DFT results

| Formula | Space group | System | Method | Remark | Relative energy per 36-atom cell (above its nonmagnetic state) [eV] |
|---|---|---|---|---|---|
| TaC | No. 225 | freestanding [110]-oriented nanowire, 1.27 nm in diameter,, 36 atoms per unit cell, composition Ta18C18, competing magnetic state with local moments up to 0.14 μ_B summing to 0.21 μ_B | RPBE on rescaled r²SCAN geometries | functionals differ widely on its moments; its moments gain little, and may vanish with more k-points | 0.002 |